First-principles data

Crystal; Space group; System; Functional; γ_surf [J m-2]
Sr2Ca5Cd2Se3S6; P-3m1; (01-16) surface; r²SCAN+rVV10; 0.56